Computed values

1. AlP (F-43m) with Ge on 3.12% of the Al sites (7.6×10²⁰ cm⁻³), periodic array of neutral dopants, at the undoped r2SCAN lattice, no spin-orbit coupling: TASK on r2SCAN geometries (remark: not checked against measurements; dopant states pin the Fermi level, so the carrier count is an estimate) E$_V$(doped) − E$_V$(undoped) with the host cores aligned -0.018 eV, valence-band-edge spectral weight after doping 100 %, Ge contribution to the valence band maximum 0.5 %, minority-spin VBM minus majority-spin VBM 0.012 eV, CBM shift upon doping, with host-core alignment -0.037 eV, band-unfolding weight of the CBM state 99 %